Q: What does PBE give for tetragonal GeSi3O8 (P-4) (under biaxial strain of +0.8% in the (001) plane)?
A: The mean electron mass is 1.04 electron masses.

Task: estimate the PBEsol result for Hf3ZrO8 (P1) (+1.5% shear strain between [010] and [001]).
Answer: mean electron mass 1.34 electron masses